Q: What does r2SCAN give for Y5AuGa2 intermetallic (I4/mcm)?
A: The average partial charge on yttrium by Bader partitioning is 1.41 e, the average partial charge on gold by Bader partitioning is -2.97 e and the average partial charge on gallium by Bader partitioning is -2.04 e.